Crystal & Space group & Case & Functional & Remark & Result \\
\hline
rhombohedral CaCd$_2$ZnTe$_4$ & R3m & - & DFT (LDA) & - & ΔH$_f$ -0.6 eV/atom \\
tetragonal RuIrNi$_2$Si$_8$ & P4/mmm & - & DFT (PBEsol) & - & DOS near E$_F$ (about ±0.4 eV) 0.281 states/eV per atom; VRH shear modulus G 51.43 GPa; E$_{VRH}$ 140.5 GPa; elastic tensor component C$_{11}$ 203.0 GPa; elastic tensor component C$_{12}$ 154.2 GPa; elastic tensor component C$_{13}$ 156.5 GPa \\
Sc4BiTe4 & C2/m & - & DFT (PBEsol) & - & lowest Γ-point phonon frequency excluding acoustic modes (imaginary reported as negative) 56.95 cm^-1 \\
CaScS2 & P4/mmm & - & DFT (LDA) & - & DOS near E$_F$ (about ±0.2 eV) 0.368 states/eV per atom; avg. Fermi velocity v$_F$ 6.052 10⁵ m/s \\
monoclinic Ga$_2$Al$_3$As$_5$ & Cm & -1.6% uniaxial strain parallel to [100] & SevenNet-0 (machine-learned potential) & - & volume per atom 23 Å³/atom \\
rhombohedral VFeO$_3$ & R3 & - & DFT (PBEsol) & - & ΔH$_f$ -1.8 eV/atom \\
tetragonal ZrPbO$_4$ & I4$_1$md & - & hybrid DFT (HSE06) & - & lowest Γ-point phonon frequency excluding acoustic modes (imaginary reported as negative) 63.16 cm^-1 \\
tetragonal Ti$_6$IrPd & I4/mmm & - & rVV10 & - & DOS near E$_F$ (about ±0.2 eV) 1.207 states/eV per atom \\
tetragonal Cs$_2$SiClBr$_5$ & I4mm & - & hybrid DFT (HSE06) & - & ΔH$_f$ -1.4 eV/atom \\
tetragonal KNa$_2$AsO$_4$ & I$\bar{4}$2m & - & DFT (r2SCAN) & - & electron effective mass 0.46 m0 \\
tetragonal Li$_3$Zn & P4/mmm & - & DFT (PBEsol) & doubtful & avg. Fermi velocity v$_F$ 6.090 10⁵ m/s \\
orthorhombic Ba$_2$TiPbO$_6$ & Amm2 & - & SevenNet-l3i5 (machine-learned potential) & - & B$_0$ 90 GPa \\